First-principles data

Within HSE06, an O vacancy with added F near the interface of monoclinic HfO2(001) on amorphous SiO2 (1.5 Å inside the m-HfO2 layer, measured from interface 1) (remark: one site in one model; shallow levels aren't counted) is found to have a stable charge state with the Fermi level at the VBM of monoclinic HfO2 of 1 e and a most stable charge state with the Fermi level at the conduction-band minimum of monoclinic HfO2 of -1 e.